crystal, system, theory, remark, result
gaseous Mo(O)Me, name: methyloxomolybdenum, B2GP-PLYP-D3(BJ)//ωB97X-D3(BJ), not checked against measurements; a ground state's spin is unsure; spin-contaminated, AEA 0.98 eV; VDE of the anion 0.96 eV
bare Mo(110), "O atom (in CH2O; bonded to C, and to 2 Mo of the surface) of the adsorbed product of the step OMe* → H2C=O* + H* (earlier: OMe is adsorbed alone), coverage 0.89 per nm²", PBEsol ΔSCF on r2SCAN+rVV10 geometries, the product may have lower forms, "O 1s BE (vs. EF, one-point calibration to experiment) 531.44 eV"
a 3-atom Pt cluster on Cu(100), lowest heaped or upright form, r2SCAN+rVV10, -, "minimum Pt–Pt distance within the cluster 2.48 angstrom; shortest bond length to surface Cu 2.45 angstrom; net atomic charge summed over the cluster, Bader method -0.89 e; net Hirshfeld spin moment of the cluster 0.9 Bohr magnetons; energy to detach the cluster from the support with its shape held frozen (positive if bound) 7.68 eV"
"SiH4 on hydroxylated wurtzite ZnO (10-10) with 3.0 on-top OH, 3.0 bridging OH and 3.0 co-adsorbed H2O molecules per nm²", "molecular adsorption, coverage 0.75 nm⁻²", RPA+rSE@PBEsol//r2SCAN+rVV10, not checked against measurements, Ead (negative values indicate attraction to the surface) -0.28 eV